Calculated properties

At the r2SCAN+rVV10 level, HfAu2 in I4/mmm, No. 139 shows an atomic volume of 18.1 Å^3/atom.

At the HSE06 level, SrMgAu2Sn in I-4m2, No. 119 shows a density of states N(E) averaged over approximately EF ± 0.2 eV of 0.436 states/eV per atom, a Hill-averaged shear modulus GH of 21.14 GPa, a Young's modulus (Voigt–Reuss–Hill average) of 57.01 GPa, an elastic stiffness c11 of 94.68 GPa, an elastic stiffness c12 of 33.20 GPa and an elastic stiffness c13 of 55.49 GPa.

At the WC level, Si4C3Ge in P-43m, No. 215 shows an atomic volume of 12.7 Å^3/atom.

At the LDA level, MgScPtRh in F-43m, No. 216 shows an enthalpy of formation of -0.96 eV per atom.